DFT results

| Formula | System | Method | Remark | O 1s chemical shift in binding energy, referenced to the average of all O sites in the defect-free film [eV] |
|---|---|---|---|---|
| amorphous indium gallium zinc oxide with an atomic ratio of In:Ga:Zn = 1:2:1 | O atom (of a hydroxyl; neighbours Ga at 1.90 Å (which has 4 O), Ga at 1.97 Å (5 O); H at 0.971 Å; 0.97 Å from the defect) at interstitial H (charge +1; as a hydroxyl; nearest metals Ga at 2.4 Å, Ga at 2.4 Å, Zn at 2.4 Å, Ga at 2.7 Å and Zn at 2.8 Å) | r2SCAN ΔSCF | a learned potential made the glass; without the cell's charged background, about 0.2 eV higher per unit of positive charge | 2.00 |